| crystal | space group | case | theory | remark | formation energy [eV] |
|---|---|---|---|---|---|
| TiTa3V8 | P3m1 | neutral V vacancy (site 1 of 4), 36-atom cell, from the pure elements | r²SCAN+SOC | - | 2.6 |
| tetragonal Hf-Ag-Zn compound HfAgZn | I4mm | neutral vacant Hf site (Va_Hf), vs. pure elements, 27 atoms/cell | DFT (PBEsol) | - | 1.8 |
| RbKSe5 | Cm | neutral Rb interstitial, 28-atom cell, from the pure elements | PET-OMAD-S+D3(BJ) (machine-learned potential) | - | -0.3 |
| triclinic calcium copper silicide CaCu11Si | P-1 | neutral vacant Cu site (Va_Cu) (next to 1 Ca, 12 Cu and 1 Si), vs. pure elements, 26 atoms/cell | r²SCAN+D4 | - | 1.0 |
| orthorhombic niobium platinum boride NbPtB | Cmcm | neutral O interstitial (O_i), vs. pure elements, 30 atoms/cell | HSE06 hybrid DFT | doubtful: it includes the strain energy of another functional's geometry | 0.9 |
| tetragonal Ba-Mg-Al compound Ba2MgAl7 | P-4m2 | neutral vacant Al site (Va_Al) (site 1 of 5), vs. pure elements, 30 atoms/cell | HSE06 hybrid DFT | doubtful: it includes the strain energy of another functional's geometry | 2.3 |
| rhombohedral YAlCO | R-3m | neutral vacant Al site (Va_Al), vs. pure elements, 32 atoms/cell | r²SCAN+D3(BJ)-ATM | - | 6.1 |
| Sc2Pd2Ag | P4/mbm | neutral Sc vacancy, 30-atom cell, from the pure elements | BEEF-vdW | doubtful: it includes the strain energy of another functional's geometry | 1.8 |